r²SCAN with HSE06's shift predicts that non-crystalline bismuth tungsten oxide (W/(Bi+W) = 0.33) (remark: a learned potential made the glass) has a calculated Tauc bandgap E_g of 3.486 eV and a refractive index at 633 nm of 2.139.

r²SCAN with HSE06's shift gives non-crystalline Ge–Te–Se (33 at.% Ge, 13 at.% Te and 54 at.% Se) (remark: a learned potential made the glass; this method failed a lab check: Tauc gap, between like materials) a calculated Tauc bandgap E_g of 1.270 eV.